DFT results

Pt6PdFe2 in #12
functional: SevenNet-0 (machine-learned potential)
shear modulus (Hill average): 48.99 GPa
Young's modulus (Hill average): 136.2 GPa
Poisson's ratio (Hill average): 0.391
longitudinal speed of sound in a polycrystal: 3.965 km/s
transverse speed of sound in a polycrystal: 1.680 km/s
elastic Debye temperature: 230.5 K